We ran DFT (r2SCAN) on an O atom (neighbours Zn at 1.96 Å (which has 4 O), Zn at 2.03 Å (4 O), In at 2.19 Å (6 O), In at 2.23 Å (6 O); 2.58 Å from the defect) at an O vacancy (charge +2; the missing O was bonded to 1 Ga and 2 Zn; nearest metals Zn at 2.2 Å, Ga at 2.5 Å, Zn at 2.8 Å, Ga at 3.1 Å and Ga at 3.5 Å) in InGaZnO4 with an amorphous structure (remark: not checked against measurements; a learned potential made the glass; without the cell's charged background, about 0.2 eV higher per unit of positive charge; with the core hole its sign may differ) and found that its initial-state ΔBE(O 1s) vs. the O mean in the defect-free film is 0.15 eV and its initial-state chemical shift of the O 1s XPS binding energy from the same atom's defect-free value is 0.67 eV.